Computed values

formula & symmetry & system & theory & remark & highest zone-center phonon [cm-1] \\
\hline
BaCaNb2O6 & P4/mmm & - & MACE-MPA-0 (machine-learned potential) & without LO-TO splitting & 620 \\
RuNiAg2 & P4/mmm & - & PET-OMat-S (machine-learned potential) & without LO-TO splitting & 213 \\
GeSi7 & R3 & - & CHGNet 0.3.0 (machine-learned potential) & without LO-TO splitting & 355 \\
Al1 In5 Sb6 & P3m1 & - & PET-OMAD-S (machine-learned potential) & without LO-TO splitting & 306 \\
Nb1 Sb2 Ta1 & Cm & - & DFT-PBEsol & without LO-TO splitting & 240 \\
Al1 In1 Sb2 & I$\bar{4}$2d & +2% biaxial strain parallel to (001) & PBE+D4 & without LO-TO splitting & 301 \\
O4 Ru1 Ta1 & Cmmm & - & PET-OMat-S (machine-learned potential) & without LO-TO splitting & 705 \\
Mg3 O4 Zn1 & Cmmm & -2% biaxial strain parallel to (001) & DFT-PBEsol & without LO-TO splitting & 579 \\
Br5 Li1 Na4 & I4/mmm & - & DFT-r2SCAN & without LO-TO splitting & 241 \\
Bi1 Li1 O3 & R$\bar{3}$ & - & DFT (LDA) & without LO-TO splitting & 544 \\
Li2 Nb1 Sb1 Se6 & R$\bar{3}$ & - & DFT-PBE & without LO-TO splitting & 264 \\
In2 Se1 Te1 & - & atomically thin sheet, strained +1.5% along both in-plane axes & PET-OMat-S (machine-learned potential) & without LO-TO splitting & 196 \\